δ′-NbN (P63/mmc), dilute As solute; DFT-r2SCAN; heat of solution of As on N's site 3.74 eV; heat of solution of As on N's site at saturation 4.79 eV; change of volume by one atom of As on N's site 14.2 Å³